DFT results

1. theta-Al2O3, aluminum vacancy (VAl), charge +2, spin 3/2, on the Al site with 4 O at a mean 1.77 Å, about C1 symmetry, nucleus: O with 1 O at 1.32 Å and 2 Al at 1.92 to 2.10 Å, 5.35 Å from the atom with the most spin: r²SCAN on HSE06 geometries (remark: a lower, rearranged state exists; the state is in doubt; the ground state is unsure; in a test radical the isotropic part was over 25% off the all-electron value) a_iso(¹⁷O) -15.0 MHz, b(¹⁷O) in A∥ = a + 2b -18.6 MHz
2. Si2H6* on F-precovered Ir(111), 11.6 F nm⁻², 1.03 nm² cell: rev-vdW-DF2 (remark: a pose with a barely broken bond is lower; an adsorbate has partly split; an adsorbed state may be short-lived; it may split as it lands) closest Si(ads)–Ir(surf) contact 2.42 Å, closest H(ads)–Ir(surf) contact 1.64 Å, longest silicon-hydrogen bond length in the adsorbate 1.82 Å, Si–Si bond length in the adsorbate 2.73 Å